ScCo2Sn (space group P4/mmm), P4/mmm order with 67% unlike pairs by GGA-PBEsol -> theoretical density 8.099 g cm⁻³, average nearest-neighbour interatomic distance 2.659 Å
AlAgGeSe$_4$ (space group I$\bar{4}$, No. 82) by GGA-PBEsol -> softest optical mode frequency at q = 0 (negative if unstable) 51.10 cm^-1, mean clamped-ion dielectric constant 8.817, long-wavelength index of refraction (isotropic average) 2.969
VNbI$_6$ (space group P$\bar{3}$1m, No. 162) by rev-vdW-DF2 -> density of states within about 0.2 eV of the Fermi energy 0.894 states/eV per atom, spin polarization P close to the Fermi level 5.41 %, max. atomic spin moment m$_s$ 2.166 Bohr magnetons
Pt$_3$PdLa$_4$Si$_4$ (space group Cc, No. 9) by r2SCAN meta-GGA -> formation energy per atom -1.20 eV/atom
WO3 (space group P-421m), -1.6% uniaxial strain along [001] by HSE06 hybrid DFT (remark: doubtful) -> electron effective mass 0.41 m0 [experimental value: unstrained WO3 (P21/c): electron mass 0.9 m_e (298 K, approximate value)]
HfPtS4 (space group P1) by TASK -> electron effective mass 0.89 m0
CaPb$_3$O$_4$ (space group Cmmm, No. 65) by GGA-PBEsol -> formation energy per atom -1.49 eV/atom
Au$_3$Pt$_2$ (space group R$\bar{3}$m, No. 166), at 2 GPa by SCAN -> density of states within about 0.2 eV of the Fermi energy 0.439 states/eV per atom
Fe$_3$Pt$_2$Mn$_3$ (space group R$\bar{3}$m, No. 166) by GGA-PBEsol (remark: not the ground state) -> atomic volume 12.6 Å³ per atom
Al$_6$Cu$_2$CoIr (space group P3m1, No. 156) by mBEEF (remark: doubtful: it includes the strain energy of another functional's geometry) -> formation energy per atom -0.55 eV/atom
BiSnCu (space group P$\bar{4}$3m, No. 215) by MACE-MPA-0 (machine-learned potential) -> atomic volume 25.1 Å³ per atom
Zn$_5$PbSe$_2$Te$_4$ (space group P3m1, No. 156) by GGA-PBEsol (remark: doubtful: the gap is so narrow that the bands may be crossed or inverted) -> calculated E$_g$ (direct) 0.487 eV